We ran DFT-LDA on tetragonal InGaAlBP4 (space group I-4) (remark: doubtful: it includes the strain energy of another functional's geometry) and found that its mixing enthalpy with respect to I-42m Ga2AlBP4 and I-42m In2AlBP4 is 4.243 meV atom⁻¹.